Computed values

Formula	Space group	Case	Theory	Remark	Result
cubic HfVMn4	F-43m, No. 216	tantalum on the hafnium site (Ta_Hf), 1 in every 4 substituted	vdW-DF2	doubtful	total spin moment per cell 1.468 Bohr magnetons; maximum local spin moment 0.125 Bohr magnetons
orthorhombic Ti4Au4AlIn3	Imm2, No. 44	-	r²SCAN	-	G_VRH 48.89 GPa; VRH Young's modulus 130.2 GPa; mixing energy relative to TiAuAl and TiAuIn in the P63/mmc structure 6.174 meV per atom; Poisson's ratio (Voigt–Reuss–Hill average) 0.332; longitudinal wave speed cL in a polycrystal 4.311 km s⁻¹; shear sound speed (polycrystalline) 2.164 km s⁻¹
Pb4SnSe2Te3	Fmm2	Bi substituting for Pb (site 3 of 4), 1 in 12	GAM	-	calculated largest gap near EF 0.239 eV; calculated HOMO-LUMO gap 0.000 eV
trigonal ZrPt3Se5Te3	P3m1, No. 156	-	rVV10	-	N(E) within ~0.4 eV of EF 0.389 states/eV per atom
tetragonal ScRh2CoB	P4/mmm, No. 123	manganese on the rhodium site (Mn_Rh), 1 in every 12 substituted	BEEF-vdW	-	N(E) within ~0.4 eV of EF 0.486 states/eV per atom; spin polarization near the Fermi level -52.39 %; total spin moment per cell 7.762 Bohr magnetons; maximum local spin moment 2.487 Bohr magnetons
orthorhombic MnB4 (manganese tetraboride)	Pnnm, No. 58	-	GGA-PBEsol	-	N(E) within ~0.4 eV of EF 0.220 states/eV per atom; spin polarization near the Fermi level 0.52 %; G_VRH 251.1 GPa; VRH Young's modulus 583.2 GPa; maximum local spin moment 0.537 Bohr magnetons; Poisson's ratio (Voigt–Reuss–Hill average) 0.161
cubic Sr2FeTaO6	Fm-3m, No. 225	phosphorus on the oxygen site (P_O), 1 in every 24 substituted	r²SCAN	not the ground state	average nearest-neighbor distance at the 2-coordinate dopant site 2.247 angstrom; ΔV_atom/V_atom 3.643 %
Fe4Ge	-	slab model of the (110) surface, slab thickness of about 9 Å	r²SCAN	-	N(E) within ~0.2 eV of EF 0.774 states/eV per atom; spin polarization near the Fermi level -59.69 %; maximum local spin moment 2.992 Bohr magnetons
1T-zirconium ditelluride	P-3m1, No. 164	iron on the zirconium site (Fe_Zr), 1 in every 9 substituted	rVV10	-	N(E) within ~0.4 eV of EF 0.449 states/eV per atom; spin polarization near the Fermi level -9.82 %; total spin moment per cell 2.04 Bohr magnetons; maximum local spin moment 2.081 Bohr magnetons
monoclinic HfTa2SnSe8	P2/m, No. 10	neutral vacant tantalum site (Va_Ta), 36 atoms per supercell, pure elements as reference	PET-MAD-S 1.6 (machine-learned potential)	doubtful: it includes the strain energy of another functional's geometry	E_form 3.43 eV
orthorhombic Sr2Au4Ga3Al	C222, No. 21	palladium on the gold site (Pd_Au) (site 3 of 3), 1 in every 12 substituted	GGA-PBEsol	-	substitutional energy -0.16 eV
Ti2CrIr2CoGa2	P-4m2	Cu substituting for Cr, 1 in 4	r²SCAN	-	substitutional energy -0.40 eV
hexagonal TiCrC2	P6_3/mmc, No. 194	neutral vacant chromium site (Va_Cr), 32 atoms per supercell, pure elements as reference	LAK	doubtful: it includes the strain energy of another functional's geometry	E_form 4.18 eV
tetragonal HfTiZr4Ga4	P4/m, No. 83	-	HSE06	-	calculated bandgap 0.00 eV
D03-ordered triiron aluminide	-	beryllium on the iron site (Be_Fe) (next to 4 Al and 4 Fe), 1 in every 24 substituted	LDA	-	N(E) within ~0.4 eV of EF 1.112 states/eV per atom; spin polarization near the Fermi level -5.33 %; total spin moment per cell 40.34 Bohr magnetons; maximum local spin moment 2.199 Bohr magnetons
rhombohedral Mg2TiIn3S8	R-3m, No. 166	neutral vacant magnesium site (Va_Mg), 28-site supercell	r²SCAN	-	calculated largest gap near EF 1.225 eV; calculated HOMO-LUMO gap 1.225 eV